First-principles data

formula	space group	case	theory	energy of formation [eV/atom]
orthorhombic Eu2HClF2	Pmn21, no. 31	-	r2SCAN	-2.88
CuAl2Cl7	C2	-	r2SCAN+rVV10	-1.57
orthorhombic Ti3Fe2CoAs3	Amm2, no. 38	-	r2SCAN	-0.69
tetragonal Hf4Sb2H	P4mm, no. 99	NM calculation	r2SCAN	-0.45